Compound & Case & Functional & Shortest bond length from Y to the ligand's O [Å] & Longest bond length from Y to the ligand's O [Å] & Shortest bond length from Y to the ligand's OH [Å] & Longest bond length from Y to the ligand's OH [Å] & Shortest bond length from Y to water [Å] & Longest bond length from Y to water [Å] \\
\hline
[Y(HO2)2(H2O)5]+ in aqueous media & distorted tricapped trigonal prismatic, singlet, ligand bound by 2 O and 2 OH, protonated at coordinated O ×2; ligand, in any protonation state: peroxide & B3LYP-D4/C-PCM with no outer waters & 2.247 & 2.304 & 2.404 & 2.428 & 2.418 & 2.588 \\